Computed values

r2SCAN on HSE06 geometries gives the point defect P<sub>N</sub> in AlN (aluminium nitride) (charge +1, spin 1/2, about C3v symmetry, nucleus: Al with 3 N at 1.85 Å and 1 P at 2.42 Å, 2.42 Å from the atom with the most spin) (remark: the isotropic part lacks core polarization) a ²⁷Al isotropic hyperfine coupling constant of -28.4 MHz and a ²⁷Al dipolar hyperfine coupling b (A<sub>∥</sub> = a<sub>iso</sub> + 2b) of 8.49 MHz.

r2SCAN on HSE06 geometries gives the point defect Si<sub>Al</sub> in α-aluminum(III) oxide (charge 0, spin 1/2, about C3 symmetry, nucleus: Al with 6 O at 1.80 to 1.98 Å, 3.7 Å from the atom with the most spin, mean of 3 alike) (remark: this charge is never the stable one; the isotropic part lacks core polarization) a ²⁷Al isotropic hyperfine coupling constant of 12.7 MHz and a ²⁷Al dipolar hyperfine coupling b (A<sub>∥</sub> = a<sub>iso</sub> + 2b) of 0.88 MHz.